Computed values

Crystal & Symmetry & Functional & Remark & Highest zone-center phonon frequency [cm⁻¹] \\
\hline
ordered PtGe0.5Si0.5 & Pmn21, #31 & SevenNet-0 (machine-learned potential) & without LO-TO splitting & 362 \\
HfZrSe2Te2 & P2/m, #10 & PBE+D3(BJ) & without LO-TO splitting & 230 \\
HfSnS4 & Pc & DFT (PBEsol) & without LO-TO splitting & 358 \\
CoNiCu & P3m1, #156 & PET-OMat-S (machine-learned potential) & without LO-TO splitting & 267 \\
Hf2TiCN2 & P-3m1, #164 & PET-OMat-S (machine-learned potential) & without LO-TO splitting & 619 \\
TiIrO4 & Cmmm, #65 & MACE-MPA-0 (machine-learned potential) & without LO-TO splitting & 664 \\
HfZrCu & I4mm, #107 & PET-MAD-S 1.6 (machine-learned potential) & without LO-TO splitting & 186 \\
ordered Ta0.5Nb0.5N & P-6m2, #187 & PET-OMat-S (machine-learned potential) & without LO-TO splitting & 623 \\
ordered Sc0.5In0.5N & R-3m, #166 & PET-OMat-S (machine-learned potential) & without LO-TO splitting & 545 \\
YScInN3 & Imm2, #44 & PET-MAD-S 1.6 (machine-learned potential) & without LO-TO splitting & 537 \\
In2AlPSb2 & P3m1 & PET-MAD-S 1.6 (machine-learned potential) & without LO-TO splitting & 346 \\
FeCoNi & P3m1 & DFT (PBEsol) & without LO-TO splitting & 285 \\
Co3NiSi2 & P21/m, #11 & PET-OMat-S (machine-learned potential) & without LO-TO splitting & 409 \\
MnFe3 & Cmmm, #65 & MEAM (force field) & without LO-TO splitting & 272 \\
Sn3SSe5 & Cm, #8 & PET-OMAD-S+D3(BJ) (machine-learned potential) & without LO-TO splitting & 279 \\
WIrO4 & Cmmm, #65 & DFT (PBE) & without LO-TO splitting & 716 \\
Fe3Co2Ni & P4/mmm, #123 & PET-OMat-S (machine-learned potential) & without LO-TO splitting & 247 \\
KMnS2 & C2/c & SevenNet-0 (machine-learned potential) & without LO-TO splitting & 442 \\
HgZn2Se3 & Imm2, #44 & Stillinger-Weber (force field) & without LO-TO splitting & 324 \\
Si3As3N & P63/m, #176 & PET-MAD-S 1.6 (machine-learned potential) & without LO-TO splitting & 834 \\
CuAl2SiN4 & P-6m2, #187 & PET-MAD-S 1.6 (machine-learned potential) & without LO-TO splitting & 720 \\
Sc2BiO4Br & P4/mmm, #123 & MACE-MPA-0 (machine-learned potential) & without LO-TO splitting & 475 \\
NaLaGa8 & C2/m, #12 & PET-OMAD-S (machine-learned potential) & without LO-TO splitting & 235 \\
BaNi2PAs & I4mm & DFT (PBEsol) & without LO-TO splitting & 342 \\
TiBrCl & P4/nmm, #129 & PET-OMat-S+D3(BJ) (machine-learned potential) & without LO-TO splitting & 231 \\
TiMoGe2 & P-6m2 & DFT (PBE) & without LO-TO splitting & 308 \\
In2AlAs2Sb & P3m1, #156 & PET-OMAD-S (machine-learned potential) & without LO-TO splitting & 312 \\
TiWO5 & Pmn21, #31 & DFT (PBE) & without LO-TO splitting & 956 \\
NbMoN2 & P63/mmc, #194 & MACE-MPA-0 (machine-learned potential) & without LO-TO splitting & 587 \\
ordered AlP0.8As0.2 & I-4, #82 & DFT (PBE) & without LO-TO splitting & 423 \\
W4GaS8 & F-43m, #216 & DFT (PBE) & without LO-TO splitting & 443 \\
Al5PAs3Sb & Imm2, #44 & DFT (PBE) & without LO-TO splitting & 405 \\